Computed values

* Ta4AlC3 MAX phase, germanium at the carbon position (site 1 of 2), Ge doping level: 4.17%: GGA-PBEsol near-Fermi-level density of states (DOS, window half-width ≈ 0.4 eV) 0.309 states/eV per atom
* Ba2GaAl4Si3 (space group P-4m2), neutral barium monovacancy, 30-site supercell: r2SCAN meta-GGA near-Fermi-level density of states (DOS, window half-width ≈ 0.4 eV) 0.271 states/eV per atom
* LaFe2PN (space group Cmcm): r2SCAN meta-GGA average volume per atom 13.4 Å^3/atom
* V5GaAl2 (space group I4/mmm), (100)-oriented surface, 9.1 Å thin film: BEEF-vdW work function 4.61 eV
* Fr2AgBiI6 (space group Fm-3m), germanium at the bismuth position, 1 of 4 replaced: r2SCAN meta-GGA a 12.07 Å, average distance from the dopant site to its 6 nearest neighbors 2.962 Å, change in cell volume per atom -2.466 %
* Y2PdGa (space group Fm-3m): r2SCAN meta-GGA average volume per atom 22.3 Å^3/atom
* LuInO3 (space group Pnma), (001) surface, 10.8 Å film: MACE-MPA-0+D3(BJ) (machine-learned potential) E_surf 1.69 J/m2
* KBiSe2 (space group R3m), neutral Bi vacancy, 28-atom cell, from the pure elements: vdW-DF2 E_f 3.81 eV
* Zr2VCu3 (space group R-3m): AM05 average volume per atom 14.9 Å^3/atom
* LaAu5Ga2Sn (space group P4/mmm): r2SCAN meta-GGA near-Fermi-level density of states (DOS, window half-width ≈ 0.4 eV) 0.379 states/eV per atom
* Cd5HgS3Se3 (space group Cm): Stillinger-Weber (force field) average volume per atom 26.3 Å^3/atom
* TaSn4S7Se3 (space group P3m1), In substituting for Sn (site 3 of 4), 1 in 12: HSE06+D3(BJ) substitution energy 0.48 eV
* LN-type zinc metastannate, sodium at the tin position, 1 of 8 replaced: r²SCAN+rVV10 calculated max. energy gap near EF 1.820 eV, calculated energy gap between occupied and unoccupied states 0.000 eV; vs observed: undoped ZnSnO3 (R3c): band gap = 3.4 eV
* Fr2CdTe2 (space group Ibam), Cu substituting for Cd, 1 in 6: GGA-PBEsol substitution energy 1.58 eV
* InSb5Se4Te5, neutral indium-on-tellurium antisite defect (site 3 of 5) in a sheet, 30-atom cell, chemical potentials of the pure elements: MS1 (remark: doubtful: it includes the strain energy of another functional's geometry) E_f 1.70 eV
* Ru3NiAl6 (space group Amm2), (010)-oriented surface, 8.6 Å thin film: MACE-MPA-0 (machine-learned potential) E_surf 1.59 J/m2
* Au4In2Sb (space group R-3m), (11-20)-oriented surface, 3.6 Å thin film: HSE06 hybrid DFT calculated band-gap energy 0.00 eV
* La6As2P3Se (space group P-1): optB88-vdW near-Fermi-level density of states (DOS, window half-width ≈ 0.4 eV) 0.216 states/eV per atom
* Pt7PdGe2Si6 (space group Pm), neutral germanium monovacancy (next to 6 Pt and 2 Si), 32-site supercell: HSE06 hybrid DFT near-Fermi-level density of states (DOS, window half-width ≈ 0.4 eV) 0.201 states/eV per atom
* Mg2HfPt3 (space group P-3m1): r²SCAN+D3(BJ)-ATM average volume per atom 16.5 Å^3/atom
* Mg4Pt2GaSi (space group P-6m2), (11-20)-oriented surface, 8.6 Å thin film: HSE06 hybrid DFT work function 4.20 eV
* Au3Ag7Al (space group P3), neutral Ag vacancy (next to 9 Ag and 3 Au), 33-atom cell, from the pure elements: TM (remark: doubtful: it includes the strain energy of another functional's geometry) E_f 1.14 eV
* ordered Ga0.6Al0.4P0.4Sb0.6 (space group R3m): GGA-PBEsol average volume per atom 25.2 Å^3/atom
* Sc6BSe5 (space group C2/m), neutral selenium monovacancy (site 3 of 3), 36-atom cell, chemical potentials of the pure elements: GGA-PBEsol E_f 3.98 eV